HSE06 on r²SCAN+rVV10 geometries predicts that polar orthorhombic (Pca21) Hf0.5Zr0.5O2 with Sc on 12.5% of the cation sites and compensating vacancies on 3.12% of the O sites ((111) epitaxial film, -2% biaxial strain, alloy modeled by one Hf14Zr14Sc4O62 SQS, polarization reversal of 32 formula units along the lowest path found without constraints) (remark: the polar phase is strongly distorted) has a calculated energy band gap (at the transition state) of 5.38 eV.
r²SCAN+rVV10 predicts that the band of the antisymmetric C-H stretch of CH3 bonded to Si (6 modes per cell) at the reacting site after the step O-H* + SiMe3(NMe2) → O-SiMe3* + HNMe2 on β-Si3N4(0001) with 6.0 OH/nm² and 6.0 NH/nm² (cell area 1.5 nm²) (remark: the product may have lower forms) has a d_avg of the bonds involved in the stretching mode of 1.095 Å and an axial component of the bond's Cartesian interatomic force constant of 30.0 eV/Å².
DD-PBE0 on HSE06 geometries gives a Co_Si center in Si2N2O (Cmc21) (charge 0, spin 5/2, about C1 symmetry, nucleus: Si with 1 O at 1.62 Å and 3 N at 1.71 to 1.73 Å, 2.98 Å from the atom with the most spin) an atomic spin population (Voronoi partitioning) of 0.016 electrons.
HSE06 ΔSCF on r²SCAN+rVV10 geometries predicts that a C atom (in C2H6N; bonded to 3 H and N; C-N 1.48 Å; one of 2 alike) of the adsorbed product of the step Hf(NMe2)3* → Hf(NMe2)2* + NMe2* (earlier: Hf(NMe2)4 dissociates at its bond to NMe2) on bare amorphous InGaZnO4 (coverage 0.86 per nm²) (remark: its lab check passed, but had no case like this; one small patch, and a learned potential made the glass; the product may have lower forms) has a C 1s BE (vs. E_vac of the adsorbate-free surface, one-point calibration to experiment) of 291.65 eV.
RPBE on rescaled rev-vdW-DF2 geometries predicts that oxygen diffusion from below toward the Ru(0001) surface (least tightly bound of 6 adsorbed O per cell (10.5 per nm²), returning to its most stable surface site from its most stable site up to 2.15 Å below, with the others kept on the surface) (remark: not checked against measurements) has an overall activation barrier E_a (not ZPE-corrected) of 1.29 eV.
r²SCAN+rVV10 gives niobium cluster containing 4 atoms, supported on aluminum(111) (no reaction with the surface) (remark: this method missed its lab check; rests on an intact structure that is metastable against reacting with the surface) a total energy difference, heaped or upright configuration minus flat-lying configuration of 0.88 eV.
HSE06 on r²SCAN geometries gives a Ga atom (bonded to 4 O; 3.75 Å from the defect) at an O vacancy holding two H (charge 0; as two H on metals; the missing O was bonded to 3 In; nearest metals In at 1.9 Å, In at 2.1 Å, In at 2.3 Å, In at 3.1 Å and Ga at 3.4 Å) in amorphous oxide with a metal composition of In:Ga:Zn = 2:1:1 (remark: such values missed their lab check; a learned potential made the glass) a gallium-71 quadrupolar coupling C_Q of 12.0 MHz.
r2SCAN meta-GGA predicts that a Fe_Ti center in TiC (Fm-3m) (element-rich limits at μ_i = μ_i(pure element) or where a vacancy formation energy reaches zero, other compounds neglected) (remark: not checked against measurements) has a dissolution energy of Fe from bulk Fe (Ti-rich) of 2.59 eV and a dissolution energy of Fe from bulk Fe (C-rich) of 1.79 eV.
HISS predicts that the F dopant at the O site of amorphous In-Ga-O with cation ratio In:Ga = 1:1 (avg. over sites) (remark: a learned potential made the glass; not checked against measurements; the sites that gave a value needn't be typical) has a Fermi level, counted upwards from the conduction band minimum, at which the ion takes two electrons and parts into a neutral O vacancy and a distant ion (charge +1) of 0.35 eV.
B3LYP-D4/C-PCM predicts that the second intermediate in the aqueous cleavage of the Si-Sb bond of SiH2(OH)-SbH2 (a cluster model of antimony-doped silicon) by F⁻ with NH4⁺ (3 further explicit waters, etchant at 1 mol/L, its parts already together, associative path; at this point: with the bond broken and a new group on the center) has a distance between the central Si and the leaving Sb of 4.405 Å, a silicon–fluorine distance in the new bond of 1.626 Å and a ∠(new bond, bond to LG) of 99 degrees.
r²SCAN molecular dynamics predicts that the recoil ejection of W from the surface of initially bare W(110), then modified (added O: 7.1 per nm²) (kick along the outward normal to the W atom, which has 10 W-W and 2 W-O bonds to the surface and lies 1.15 Å below the highest atom, 0.85 nm² cell at 0 K) (remark: this method missed its lab check on differences between elements' cohesive energies; the free atom's calculated spin isn't the real one's; it probably has to squeeze past another atom) has a threshold recoil energy of 13.5 eV and a minimum recoil energy for ejection over the removal energy at frozen geometry of 1.19.
HISS predicts that a N_O center in m-ZrO2 (O site surrounded by 3 Zr atoms averaging 2.09 Å away, m_tot(q = +1) = 0 μB, m_tot(q = 0) = 1 μB) (remark: one charge is never the lowest (negative U); a lower electronic state was found; from an extrapolated curve; such values missed their lab check) has a relaxation energy in charge state 0, from the equilibrium geometry of charge state +1 of 4.59 eV.